Simulation summary

DFT-PBEsol gives YAsTe (Pnma) a lattice parameter a of 17.80 Å, a b lattice parameter of 4.038 Å, a c-axis length of 4.021 Å, a calculated density of 6.699 g/cm^3, an average nearest-neighbor distance of 2.960 Å and a shortest interatomic distance d_min of 2.815 Å.